Compound	Symmetry	System	Method	Result
Ca4CSI2	C2/m	-	MACE-MPA-0 (machine-learned potential)	shear modulus (Hill average) 23.98 GPa; Young's modulus (Hill average) 59.38 GPa; Poisson's ratio (Hill average) 0.238; longitudinal speed of sound in a polycrystal 4.434 km/s; transverse speed of sound in a polycrystal 2.599 km/s; elastic Debye temperature 286.7 K
HfNb5N6	C2/m	-2.4% uniaxial strain along [100]	LDA	density of states within about 0.4 eV of the Fermi level 0.351 states/eV per atom; energy relative to the unstrained cell 6.672 meV/atom; uniaxial stress, positive in tension -7.574 GPa
antiperovskite Mn$_3$PdN	-	ferromagnetic configuration	PBEsol	density of states within about 0.4 eV of the Fermi level 0.902 states/eV per atom; spin polarisation near the Fermi level 12.07 %; largest spin moment on one atom 2.506 μB
BiAlO$_3$	P6$_3$/mmc, No. 194	same cell size and shape as LuAlO$_3$	HSE06@PBE	calculated smallest direct gap 2.741 eV